First-principles data

Q: What does LAK on r2SCAN geometries give for a Zn atom (bonded to 4 O and 1 H; to 4 O without the defect; 1.94 Å from the defect) at interstitial H (charge -1; as H on metal; nearest metals In at 1.8 Å, Zn at 1.9 Å, Zn at 2.1 Å, Zn at 2.3 Å and In at 3.2 Å) in a-InGaZnO$_{4}$ model prepared by cooling at 3 K/ps (remark: such values missed their lab check; a learned potential made the glass; usually not the lowest form at this charge; includes a lasting rearrangement of the glass)?
A: The ⁶⁷Zn NQCC (C_Q) is 11.0 MHz.